Computed values

Compound, Symmetry, Theory, C44 [GPa], VRH Poisson's ratio, Longitudinal wave velocity of the polycrystalline aggregate [km s⁻¹], Transverse acoustic velocity vT in polycrystalline form [km s⁻¹], θD from elastic constants [K]
HgLiCsSe2, I-4m2, PET-OMAD-S (machine-learned potential), 12.45, 0.259, 2.616, 1.492, 163.9